First-principles data

1. ZrO2, tetragonal, S.G. P42/nmc, 6.25% of cation sites occupied by Te, zero stress, one Zr30Te2O64 special quasirandom structure (SQS): r2SCAN+rVV10 mean Born effective charge of Te 5.50 e, mean Born effective charge of Zr 5.47 e, mean Born effective charge of O -2.73 e
2. polar o-HfO2 with 12.5% of the cations replaced by Te, zero stress, one Hf28Te4O64 special quasirandom structure (SQS): r2SCAN+rVV10 mean Born effective charge of Te 5.54 e, mean Born effective charge of Hf 5.27 e, mean Born effective charge of O -2.65 e